Calculated properties

Cu₃AgO₂ [I4₁32, No. 214], (2 1 1) surface by r²SCAN+U -> surface energy 0.96 J/m²
Al₃LaSrO₇ [Cmm2, No. 35] by HSE06 -> calculated least direct gap 6.27 eV